DFT results

Calculations on K$_{8}$As$_{2}$Te (#71) with r²SCAN+rVV10 yield a mean atomic volume of 35.2 Å3/atom.